When Fe8Zn (I4/mmm, tetragonal) is calculated with PBEsol, the mean spin polarisation of the phonon-limited current is 82 %, the highest spin polarisation of the phonon-limited conductivity along any direction is 84 %, the magnitude of the mean phonon-limited current spin polarization is 82 % and the phonon contribution to the resistivity at T = 300 K along the best-conducting axis is 17.65 μΩ cm.
We ran PBEsol on Fe7Co2 (P-3m1, trigonal) and found that its mean spin polarisation of the phonon-limited current is 61 %, its highest spin polarisation of the phonon-limited conductivity along any direction is 67 %, its magnitude of the mean phonon-limited current spin polarization is 61 % and its phonon contribution to the resistivity at T = 300 K along the best-conducting axis is 4.28 μΩ cm.
We ran PBEsol on Cr23C6-type Fe23B6 (Fm-3m, cubic) and found that its mean spin polarisation of the phonon-limited current is 61 %, its highest spin polarisation of the phonon-limited conductivity along any direction is 61 %, its magnitude of the mean phonon-limited current spin polarization is 61 % and its phonon contribution to the resistivity at T = 300 K along the best-conducting axis is 105.29 μΩ cm.
We ran PBEsol on TiMnFe4 (F-43m, cubic) and found that its mean spin polarisation of the phonon-limited current is -13 %, its highest spin polarisation of the phonon-limited conductivity along any direction is 13 %, its magnitude of the mean phonon-limited current spin polarization is 13 % and its phonon contribution to the resistivity at T = 300 K along the best-conducting axis is 22.34 μΩ cm.